When Ba2MgSn4Zn3 (P-4m2) is calculated with r2SCAN meta-GGA, the absorption of a small sphere in water (400 to 700 nm) is 11 μm²/μm³ and the absorption of a small sphere in water (700 to 1350 nm) is 6.7 μm²/μm³. When AgGa6Sr (P4/mmm) is calculated with r2SCAN meta-GGA, the absorption of a small sphere in water (400 to 700 nm) is 12 μm²/μm³ and the absorption of a small sphere in water (700 to 1350 nm) is 4.3 μm²/μm³. We ran r2SCAN meta-GGA on Ga5IrLaPt (Imm2) and found that its absorption of a small sphere in water (400 to 700 nm) is 16 μm²/μm³ and its absorption of a small sphere in water (700 to 1350 nm) is 5.2 μm²/μm³. When CsIr2Sb2 (I4/mmm) is calculated with r²SCAN+rVV10, the absorption of a small sphere in water (400 to 700 nm) is 16 μm²/μm³ and the absorption of a small sphere in water (700 to 1350 nm) is 4.3 μm²/μm³. We ran r2SCAN meta-GGA on CaIrP (Pmc2_1) and found that its absorption of a small sphere in water (400 to 700 nm) is 15 μm²/μm³ and its absorption of a small sphere in water (700 to 1350 nm) is 5.8 μm²/μm³. When N3TaYZr (P2_1/m) is calculated with r2SCAN meta-GGA, the absorption of a small sphere in water (400 to 700 nm) is 15 μm²/μm³ and the absorption of a small sphere in water (700 to 1350 nm) is 8.3 μm²/μm³. We ran r2SCAN meta-GGA on GaGeLaSr (Amm2) and found that its absorption of a small sphere in water (400 to 700 nm) is 14 μm²/μm³ and its absorption of a small sphere in water (700 to 1350 nm) is 5.4 μm²/μm³. We ran r2SCAN meta-GGA on Rh2SrZn2 (I4/mmm) and found that its absorption of a small sphere in water (400 to 700 nm) is 24 μm²/μm³ and its absorption of a small sphere in water (700 to 1350 nm) is 6.2 μm²/μm³. When AuPt4Zn5 (P4/mmm) is calculated with r2SCAN meta-GGA, the absorption of a small sphere in water (400 to 700 nm) is 22 μm²/μm³ and the absorption of a small sphere in water (700 to 1350 nm) is 4.6 μm²/μm³. We ran r2SCAN meta-GGA on Ca2Ga4NiZn3 (P-4m2) and found that its absorption of a small sphere in water (400 to 700 nm) is 19 μm²/μm³ and its absorption of a small sphere in water (700 to 1350 nm) is 5.1 μm²/μm³. When Co2S2Sc7 (Imm2) is calculated with r2SCAN meta-GGA, the absorption of a small sphere in water (400 to 700 nm) is 17 μm²/μm³ and the absorption of a small sphere in water (700 to 1350 nm) is 6.2 μm²/μm³. We ran r2SCAN meta-GGA on GaLa3 (P2_1/m) and found that its absorption of a small sphere in water (400 to 700 nm) is 14 μm²/μm³ and its absorption of a small sphere in water (700 to 1350 nm) is 3.8 μm²/μm³. When SbScTe (I4/mmm) is calculated with r²SCAN+rVV10, the absorption of a small sphere in water (400 to 700 nm) is 13 μm²/μm³ and the absorption of a small sphere in water (700 to 1350 nm) is 5.2 μm²/μm³. When In2Rh2Zn (Immm) is calculated with r2SCAN meta-GGA, the absorption of a small sphere in water (400 to 700 nm) is 23 μm²/μm³ and the absorption of a small sphere in water (700 to 1350 nm) is 6.0 μm²/μm³. We ran r2SCAN meta-GGA on Y3Pt7Si4 (C2/m) and found that its absorption of a small sphere in water (400 to 700 nm) is 14 μm²/μm³ and its absorption of a small sphere in water (700 to 1350 nm) is 6.2 μm²/μm³. We ran r2SCAN meta-GGA on C2HoW (Pnma) and found that its absorption of a small sphere in water (400 to 700 nm) is 14 μm²/μm³ and its absorption of a small sphere in water (700 to 1350 nm) is 6.9 μm²/μm³. When AsC2SnTa4 (P-6m2) is calculated with r2SCAN meta-GGA, the absorption of a small sphere in water (400 to 700 nm) is 15 μm²/μm³ and the absorption of a small sphere in water (700 to 1350 nm) is 5.0 μm²/μm³. We ran r2SCAN meta-GGA on ZrIr6Ga5 (Cmmm) and found that its absorption of a small sphere in water (400 to 700 nm) is 12 μm²/μm³ and its absorption of a small sphere in water (700 to 1350 nm) is 5.6 μm²/μm³. We ran r2SCAN meta-GGA on As3Pd4Sr (P4/mmm) and found that its absorption of a small sphere in water (400 to 700 nm) is 22 μm²/μm³ and its absorption of a small sphere in water (700 to 1350 nm) is 8.9 μm²/μm³. When AlMo2Sc (F-43m) is calculated with r2SCAN meta-GGA, the absorption of a small sphere in water (400 to 700 nm) is 11 μm²/μm³ and the absorption of a small sphere in water (700 to 1350 nm) is 4.1 μm²/μm³. We ran r2SCAN meta-GGA on Pd8GeAs2 (C2/m) and found that its absorption of a small sphere in water (400 to 700 nm) is 19 μm²/μm³ and its absorption of a small sphere in water (700 to 1350 nm) is 5.5 μm²/μm³. When Pt5InBi (P4/mmm) is calculated with r2SCAN meta-GGA, the absorption of a small sphere in water (400 to 700 nm) is 14 μm²/μm³ and the absorption of a small sphere in water (700 to 1350 nm) is 3.0 μm²/μm³. When Ir2PdZn6 (P-31m) is calculated with r2SCAN meta-GGA, the absorption of a small sphere in water (400 to 700 nm) is 21 μm²/μm³ and the absorption of a small sphere in water (700 to 1350 nm) is 6.5 μm²/μm³. When Co2Ti3Zr2 (C2/m) is calculated with r2SCAN meta-GGA, the absorption of a small sphere in water (400 to 700 nm) is 11 μm²/μm³ and the absorption of a small sphere in water (700 to 1350 nm) is 4.0 μm²/μm³.